Calculated properties

Ge(111):H (1 H per top Ge), etch step (*Ge)3GeH + H2O(g) + NH3(g) → (*Ge)3Ge(OH) + H2(g) + NH3(g) (H2O replacing H, with NH3 as the proton's relay), A_cell = 1.25 nm² by transition-state theory on rev-vdW-DF2//r2SCAN+rVV10 (remark: r2SCAN+rVV10 missed its lab check on barriers) → log base 10 of the per-second reaction rate constant of the adsorbed species at 25 °C -8.5, log base 10 of the per-second reaction rate constant of the adsorbed species at 250 °C -0.5, log base 10 of the per-second reaction rate constant of the adsorbed species at 600 °C 3.8
H-covered Si0.5Ge0.5(001)-(2×1) under −2.0% epitaxial strain, commensurate with Si, reaction H* + H* → H2(g) (recombinative desorption) at the two atoms of one dimer (Si-H and Ge-H), in-plane supercell area 2.36 nm² by transition-state theory on RPBE//r2SCAN+rVV10 (remark: r2SCAN+rVV10 missed its lab check on barriers; a higher saddle may lie on the way; one random arrangement of the alloy; other bonds change too; the surface rearranged as it relaxed) → log10(k/s⁻¹) at 400 °C -1.0, log10(k/s⁻¹) at 600 °C 2.3, log10(k/s⁻¹) at 800 °C 4.4, log10(k/s⁻¹) at 1000 °C 5.9